| compound | system | theory | energy relative to the P63/m structure [meV/atom] |
|---|---|---|---|
| beta-Si3N4 | initialized in the P63 phase | PBE+D3(BJ) | -0.01 |
| cubic spinel Ge3N4 | - | DFT-LDA | 12.47 |